DFT results

Task: estimate the harmonic transition-state theory on optB88-vdW//rev-vdW-DF2 result for splitting of BH2OC(CH3)(CHC(CH3)(O))* on Ru(10-15) into co-product adsorbates acetylacetonate (acac*) and BH2* (acac: acetylacetonate) (remark: the same calculation in rev-vdW-DF2 missed its lab check on barriers).
Answer: base-10 logarithm of the forward reaction rate constant in s⁻¹ at 200 °C 6.4, base-10 logarithm of the forward reaction rate constant in s⁻¹ at 300 °C 7.7, base-10 logarithm of the forward reaction rate constant in s⁻¹ at 400 °C 8.6, log10 of the reverse rate constant in s⁻¹ at 300 °C, per site at unit coverages 4.0 and log10 of the fraction of gas-phase collisions with the surface that lead to reaction at 300 °C 0.0